Calculated properties

MS2 run on CaCuZnAl in R3m finished: computed VBM–CBM gap = 0.0 eV
vdW-DF2 run on TaNb7AlGaGe2 in P1 finished: ΔEf = -0.2 eV/atom